Computed values

crystal & symmetry & case & theory & result \\
\hline
Ca2Ga2SeS4 & P-3m1 & - & HSE06 & theoretical band gap 1.09 eV \\
tetragonal Ga$_{2}$SSi & I-42d & - & r2SCAN & formation energy -0.34 eV/atom \\
monoclinic Cd$_{3}$Cl$_{3}$Sb & Pm & - & r²SCAN+rVV10 & magnetic moment 0.00 μB/atom \\
CuZr2S4 & Fd-3m & - & r²SCAN+rVV10 & density 4.46 g/cm³; energy above competing phases -5 meV/atom; cohesive energy 5.61 eV/atom; states at Fermi level 0.38 per eV per atom \\
orthorhombic NdScTe$_{3}$ & Pnma & - & r²SCAN+rVV10 & formation energy -1.43 eV/atom \\
cubic Ni$_{3}$Si (trinickel silicide) & Pm-3n & (1 1 0) surface, no spin & r2SCAN & surface energy 1.65 J/m2 \\
AgZn2AlTe4 & I-42m & - & r²SCAN, quasi-harmonic to first order & mean linear thermal expansion at 300 K by r2SCAN 8.7 10⁻⁶/K; mean linear thermal expansion from 300 to 1000 K by r2SCAN 9.1 10⁻⁶/K; mean Grüneisen parameter at 300 K by r2SCAN 0.94; thermal pressure coefficient at 300 K by r2SCAN 1.25 MPa/K \\
hexagonal Ni$_{13}$Ti$_{3}$ & P-6m2 & - & r2SCAN & largest atomic moment 0.97 μB; magnetisation 0.21 T; size of the spin polarisation at Fermi level 81 %; lead of parallel spins over the best other order 7 meV per magnetic atom \\
Ba2Bi2O2Te3 & C2/m & - & r²SCANh & magnetic moment 0.00 μB/atom \\
hexagonal AsHf$_{9}$W$_{4}$ & P6$_{3}$/mmc & - & r2SCAN & width of the hyperbolic range of photon energy 0.00 eV; chroma C* 3; lightness L* 78.1; redness a* 0.00; yellowness b* 3; least plasma energy over polarisations 1.67 eV \\
alpha-tantalum hemicarbide & P-3m1 & - & r²SCAN+D4 & shear modulus 150 GPa; Young's modulus 382 GPa \\
monoclinic Cu$_{2}$HgSSe$_{3}$Si & Cm & - & r2SCAN & volume 21.6 Å³/atom \\
rhombohedral C$_{2}$Hf$_{4}$NZn & R-3m & - & the Boltzmann equation for a metal (on r²SCAN's electron-phonon coupling, with PBEsol's spin-orbit correction) & mean free path of electrons at 300 K in r2SCAN, with any correction for spin-orbit coupling 9.2 nm; phonon-limited resistivity at 300 K 30.99 μΩ cm; resistivity at 300 K of a square wire 8 nm wide in r2SCAN, with any correction for spin-orbit coupling 54.1 μΩ cm; Drude lifetime of the electrons at 300 K in r2SCAN, with any correction for spin-orbit coupling 16.7 fs; ratio of the highest to the lowest resistivity by direction in r2SCAN, with any correction for spin-orbit coupling 1.62; phonon-limited resistivity at 300 K along the best direction in r2SCAN, with any correction for spin-orbit coupling 27.06 μΩ cm \\
tetragonal Cu$_{3}$Zr$_{4}$ & I4/mmm & - & phonons alone in r²SCAN, at 300 K & mean free path of electrons at 300 K in r2SCAN, with any correction for spin-orbit coupling 4.1 nm; phonon-limited resistivity at 300 K in r2SCAN, with any correction for spin-orbit coupling 40.18 μΩ cm \\
orthorhombic N$_{3}$TaZn$_{2}$ & Cmc2$_{1}$ & temperature: 300 & Boltzmann equation in PET-MAD, on a structure that the potential relaxed and DFT didn't & share of the lattice thermal conductivity that is tunnelling between modes at 300 K by the Boltzmann equation in a learned potential 0.66 %; share of the heat-carrying phonons' scattering that is by four-phonon collisions at 300 K by the Boltzmann equation in a learned potential 5.7 %; free path beyond which half of the heat is carried at 300 K by the Boltzmann equation in a learned potential 151.3 nm; lattice thermal conductivity along a at 300 K by the Boltzmann equation in a learned potential 25.98 W/(m K); lattice thermal conductivity along b at 300 K by the Boltzmann equation in a learned potential 29.22 W/(m K); lattice thermal conductivity along c at 300 K by the Boltzmann equation in a learned potential 31.25 W/(m K) \\
monoclinic BFe$_{2}$Si$_{2}$Y$_{2}$ & C2/m & - & r2SCAN & density 5.28 g/cm³; energy above competing phases 46 meV/atom; cohesive energy 5.30 eV/atom; states at Fermi level 0.34 per eV per atom \\